First-principles data

Q: What does MS2 give for Mo2Fe2NiSi4 (space group P3m1) (remark: doubtful: it includes the strain energy of another functional's geometry)?
A: The formation energy is 0.10 eV per atom.

Q: What does r2SCAN give for CsSb (space group P63/mmc)?
A: The formation energy is 0.53 eV per atom.

Task: estimate the PBE result for CsSnClI2 (space group P4/mmm).
Answer: formation energy -1.19 eV per atom

Q: What does r2SCAN give for MnCoPt3Pd3 (space group P-4m2) (remark: doubtful: it includes the strain energy of another functional's geometry)?
A: The formation energy is -0.27 eV per atom.

Q: What does rev-vdW-DF2 give for SnPbO2 (space group Cm)?
A: The formation energy is -1.27 eV per atom.

Q: What does MACE-MPA-0 (machine-learned potential) give for MgCdHg4O6 (space group P3m1)?
A: The formation energy is -0.83 eV per atom.

Q: What does SevenNet-0 (machine-learned potential) give for CdMnS2 (space group I-42d)?
A: The formation energy is -0.61 eV per atom.

Q: What does PBEsol give for Cs2PbBrI5 (space group I4mm)?
A: The formation energy is -1.09 eV per atom.

Task: estimate the PBE result for MnNiSeTe (space group P3m1).
Answer: formation energy -0.19 eV per atom

Q: What does LDA give for SnMgO2 (space group Aem2) (remark: doubtful: it includes the strain energy of another functional's geometry)?
A: The formation energy is -1.90 eV per atom.

Task: estimate the MACE-MPA-0 (machine-learned potential) result for CdSiN2 (space group R3m).
Answer: formation energy -0.17 eV per atom

Q: What does MACE-MPA-0 (machine-learned potential) give for Sc2YAlO6 (space group P-6m2)?
A: The formation energy is -3.34 eV per atom.

Task: estimate the optB88-vdW result for WTcO6 (space group P4/mmm).
Answer: formation energy -1.99 eV per atom

Task: estimate the PBE result for InAl2N3 (space group Cm) (remark: doubtful: it includes the strain energy of another functional's geometry).
Answer: formation energy -0.81 eV per atom

Q: What does MACE-MPA-0 (machine-learned potential) give for ScWPt2 (space group Amm2)?
A: The formation energy is -0.57 eV per atom.

Task: estimate the r2SCAN result for GaAlNAs (space group Pmm2).
Answer: formation energy -0.47 eV per atom

Task: estimate the PBE result for Cd2ReC2 (space group Imm2) (remark: doubtful: it includes the strain energy of another functional's geometry).
Answer: formation energy 1.05 eV per atom

Task: estimate the PBEsol result for Sr2RuNbO6 (space group P4/mmm).
Answer: formation energy -2.50 eV per atom

Q: What does r2SCAN give for CdAl2SnO6 (space group P-6m2)?
A: The formation energy is -1.76 eV per atom.

Q: What does WC give for GeBiGaSe4 (space group I-4m2)?
A: The formation energy is -0.23 eV per atom.

Q: What does MACE-MPA-0 (machine-learned potential) give for Ru2Hg2O7 (space group Fd-3m)?
A: The formation energy is -0.86 eV per atom.

Task: estimate the SevenNet-l3i5 (machine-learned potential) result for PbCd2Te3 (space group Imm2).
Answer: formation energy -0.38 eV per atom

Q: What does vdW-DF-cx give for HfNbTi2O8 (space group Pmmm) (remark: doubtful: it includes the strain energy of another functional's geometry)?
A: The formation energy is -3.23 eV per atom.

Q: What does PET-OMat-S (machine-learned potential) give for RbSn2PCl6 (space group P4/mmm)?
A: The formation energy is -0.90 eV per atom.

Q: What does PBE give for WNbO4 (space group Cmmm)?
A: The formation energy is -2.18 eV per atom.

Q: What does PET-OMat-S (machine-learned potential) give for Nb2RuCu (space group P4/mmm)?
A: The formation energy is -0.01 eV per atom.

Task: estimate the revTPSS result for CdSnCuO3 (space group Pmm2).
Answer: formation energy -0.80 eV per atom

Q: What does PBE give for Pb3C2Ge (space group Pm)?
A: The formation energy is 1.15 eV per atom.

Q: What does LDA give for PbCdSe2 (space group R-3m)?
A: The formation energy is -0.53 eV per atom.

Q: What does vdW-DF give for KScO2 (space group I41/amd)?
A: The formation energy is -2.73 eV per atom.

Task: estimate the PET-OMat-S (machine-learned potential) result for Re2Se3Te (space group Pmn21) (remark: doubtful: it includes the strain energy of another functional's geometry).
Answer: formation energy 0.01 eV per atom

Task: estimate the PBE result for PdVGeSi (space group Pm) (remark: doubtful: it includes the strain energy of another functional's geometry).
Answer: formation energy -0.29 eV per atom